DFT results

When the (105) facet of TiWP2 in Imm2, #44 is calculated with r2SCAN meta-GGA, the surface energy is 2.2 J/m2. We ran r2SCAN meta-GGA on the (21-30) facet of ScFe3B2 in P6/mmm, #191 and found that its surface energy is 2.3 J/m2. We ran r²SCAN+rVV10 on the (21-30) surface of wurtzite CdTe in P63mc and found that its surface energy is 0.3 J/m2. When the (001) surface of HfZrC in Imma is calculated with r2SCAN meta-GGA, the surface energy is 1.9 J/m2. We ran r2SCAN meta-GGA on the (001) facet of Cu3Ti-type Cu3Sn and found that its surface energy is 0.9 J/m2. When the (001) facet of CdSbAs in C2, #5 is calculated with r²SCAN+rVV10 (remark: may be polar), the surface energy is 0.8 J/m2. We ran r²SCAN+rVV10 on the (301) facet of KInSe2 in I4/mcm, #140 and found that its surface energy is 0.5 J/m2. When the (0001) facet of Zr2MnFe3 in P63/mmc, #194 is calculated with r2SCAN meta-GGA, the surface energy is 2.2 J/m2. When the (011) surface of Ag2SeO4 in Fddd is calculated with r²SCAN+rVV10, the surface energy is 0.5 J/m2. We ran r²SCAN+rVV10 on the (301) facet of Ca3LaSb3 in P213, #198 and found that its surface energy is 0.9 J/m2. We ran r2SCAN meta-GGA on the (10-12) facet of SrCa2Sb2 in P-3m1, #164 and found that its surface energy is 0.6 J/m2. We ran r²SCAN+rVV10 on the (0001) facet of Bi10Se3 in R-3m, #166 and found that its surface energy is 0.3 J/m2.